First-principles data

We ran optB86b-vdW on a bilayer of GaSe-type Ga2SSe (Se-Ga-Ga-S from the bottom) on ZrS2 in AbC AbbA stacking (stacking listed bottom to top, anions in uppercase, layers strained to a common in-plane lattice constant) (remark: not checked against measurements) and found that its valence band maximum relative to the vacuum above is -6.210 eV and its conduction band minimum relative to the vacuum above is -5.602 eV.
When a bilayer of α-In2Se3-type In2S3 (fourfold side down) on α-In2Se3-type In2S3 (fourfold side up) in AcBbA BcCaB stacking (at -2% biaxial strain, sites lettered from the bottom, anions in capitals) is calculated with rev-vdW-DF2 (remark: not checked against measurements; a layer's own planes slip at some shifts, so it may keep its form only by symmetry), the valence band maximum relative to the vacuum above is -7.085 eV and the conduction band minimum relative to the vacuum above is -6.158 eV.
When a bilayer of GaSe-type Ga2SSe (S-Ga-Ga-Se from the bottom) on GaS in AbbA BccB stacking (stacking listed bottom to top, anions in uppercase, layers strained to a common in-plane lattice constant) is calculated with optB86b-vdW (remark: not checked against measurements), the valence band maximum relative to the vacuum above is -5.817 eV and the conduction band minimum relative to the vacuum above is -3.888 eV.
When BP on MoSSe (S-Mo-Se from the bottom) in AbA Ca stacking (stacking listed bottom to top, anions in uppercase, layers strained to a common in-plane lattice constant) is calculated with r2SCAN+rVV10 (remark: not checked against measurements), the valence band maximum relative to the vacuum above (at K) is -5.260 eV, the share of the valence band maximum on layer 1 from the bottom is 60 %, the share of the valence band maximum on layer 2 from the bottom is 40 %, the conduction band minimum relative to the vacuum above (at K) is -4.224 eV, the share of the conduction band minimum on layer 1 from the bottom is 5 % and the share of the conduction band minimum on layer 2 from the bottom is 95 %.
We ran HSE06 on r2SCAN+rVV10 geometries on a parallel bilayer of GeI2 in AbC AbC stacking (sites lettered from the bottom, anions in capitals) (remark: not checked against measurements) and found that its valence band maximum relative to the vacuum above (at 0.24 of the way from Γ to K) is -6.242 eV, its share of the valence band maximum on layer 1 from the bottom is 50 %, its share of the valence band maximum on layer 2 from the bottom is 50 %, its conduction band minimum relative to the vacuum above (at Γ) is -3.544 eV, its share of the conduction band minimum on layer 1 from the bottom is 50 % and its share of the conduction band minimum on layer 2 from the bottom is 50 %.
When a bilayer of MoSiGeN4 (N-Ge-N-Mo-N-Si-N from the bottom) on MoSiGeN4 (N-Si-N-Mo-N-Ge-N from the bottom) in AbBcBbA BcCaCcB stacking (sites lettered from the bottom, anions in capitals) is calculated with HSE06 on r2SCAN+rVV10 geometries (remark: not checked against measurements), the valence band maximum relative to the vacuum above (at Γ) is -5.493 eV, the share of the valence band maximum on layer 1 from the bottom is 71 %, the share of the valence band maximum on layer 2 from the bottom is 29 %, the conduction band minimum relative to the vacuum above (at K) is -3.764 eV, the share of the conduction band minimum on layer 1 from the bottom is 0.00 % and the share of the conduction band minimum on layer 2 from the bottom is 100 %.
We ran optB86b-vdW on a bilayer of GaSe-type GaInS2 (S-Ga-In-S from the bottom) on HfSe2 in AbC AccA stacking (sites lettered from the bottom, anions in capitals, strained to a common lattice) (remark: not checked against measurements) and found that its valence band maximum relative to the vacuum above is -5.958 eV and its conduction band minimum relative to the vacuum above is -5.487 eV.
When monolayer HfSe2 on a polar monolayer of CuBiP2Se6 (√3×√3 on 1×1 cells, rotated by 30°, the polar layer strained to fit, the polar layer's dipole towards HfSe2, which lies on its side with the Cu) is calculated with rev-vdW-DF2 (remark: not checked against measurements), the valence band maximum relative to the vacuum above is -5.652 eV and the conduction band minimum relative to the vacuum above is -5.183 eV.
We ran r2SCAN+rVV10 on a homobilayer of antiparallel GaSe-type GaTe in the AbbA CbbC configuration (stacking written from the bottom layer up, anion sites capitalized) (remark: not checked against measurements) and found that its valence band maximum relative to the vacuum above (at 0.12 of the way from Γ to K) is -5.124 eV, its share of the valence band maximum on layer 1 from the bottom is 50 %, its share of the valence band maximum on layer 2 from the bottom is 50 %, its conduction band minimum relative to the vacuum above (at M) is -3.832 eV, its share of the conduction band minimum on layer 1 from the bottom is 50 % and its share of the conduction band minimum on layer 2 from the bottom is 50 %.
When a GaSe-type In2SSe bilayer in AbbA CbbC stacking with the layers facing each other through their Se planes, each layer Se-In-In-S from the interface outward (stacking written from the bottom layer up, anion sites capitalized) is calculated with HSE06 on r2SCAN+rVV10 geometries (remark: not checked against measurements), the valence band maximum relative to the vacuum above (at 0.22 of the way from Γ to K) is -6.474 eV, the share of the valence band maximum on layer 1 from the bottom is 50 %, the share of the valence band maximum on layer 2 from the bottom is 50 %, the conduction band minimum relative to the vacuum above (at Γ) is -4.453 eV, the share of the conduction band minimum on layer 1 from the bottom is 50 % and the share of the conduction band minimum on layer 2 from the bottom is 50 %.
When an AlGaSe2Te monolayer of the α-In2Se3 structure type, stacked Se-Al-Te-Ga-Se upward from the bottom (polar form: fourfold metal down, structure: reversed, fourfold metal up, lattice of the polar form) is calculated with LDA (remark: not checked against measurements; the polar form is unstable), the valence band maximum relative to the vacuum above is -4.229 eV and the conduction band minimum relative to the vacuum above is -4.197 eV.
We ran HSE06 on r2SCAN+rVV10 geometries on a 2D In2Te3 monolayer of the α-In2Se3 structure type (relaxed from a polar start, tetrahedral metal below and octahedral metal above) (remark: not checked against measurements) and found that its valence band maximum relative to the vacuum above (at 0.29 of the way from Γ to M) is -5.974 eV and its conduction band minimum relative to the vacuum above (at Γ) is -4.683 eV.
When a 6-layer stack of BN in Ab Bc Ca Ab Ca Ab stacking (stacking written from the bottom layer up, anion sites capitalized) is calculated with HSE06 on r2SCAN+rVV10 geometries (remark: not checked against measurements), the valence band maximum relative to the vacuum above (at K) is -6.279 eV, the share of the valence band maximum on layer 1 from the bottom is 100 %, the share of the valence band maximum on layer 2 from the bottom is 0.00 %, the share of the valence band maximum on layer 3 from the bottom is 0.00 %, the share of the valence band maximum on layer 4 from the bottom is 0.00 % and the share of the valence band maximum on layer 5 from the bottom is 0.00 %.
We ran rev-vdW-DF2 with spin-orbit coupling on a T-phase MgCl2 homobilayer with parallel AA stacking (stacking written from the bottom layer up, anion sites capitalized) (remark: not checked against measurements) and found that its valence band maximum relative to the vacuum above (at 0.21 of the way from Γ to K) is -8.297 eV, its share of the valence band maximum on layer 1 from the bottom is 50 %, its share of the valence band maximum on layer 2 from the bottom is 50 %, its conduction band minimum relative to the vacuum above (at Γ) is -2.562 eV, its share of the conduction band minimum on layer 1 from the bottom is 50 % and its share of the conduction band minimum on layer 2 from the bottom is 50 %.
We ran r²SCAN on an α-In2Se3-type monolayer of GaInSe3 (Se-Ga-Se-In-Se from the bottom) (relaxed from a polar start, tetrahedral metal below and octahedral metal above) (remark: not checked against measurements) and found that its valence band maximum relative to the vacuum above is -6.537 eV and its conduction band minimum relative to the vacuum above is -5.729 eV.
When a bilayer of α-In2Se3-type Ga2Te3 (fourfold side down) on α-In2Se3-type Ga2Te3 (fourfold side up) in AcBbA CbBaC stacking (stacking written from the bottom layer up, anion sites capitalized) is calculated with LDA (remark: not checked against measurements; rough, as the gap is nearly or fully closed; a layer's own planes slip at some shifts, so it may keep its form only by symmetry), the valence band maximum relative to the vacuum above is -5.227 eV and the conduction band minimum relative to the vacuum above is -5.261 eV.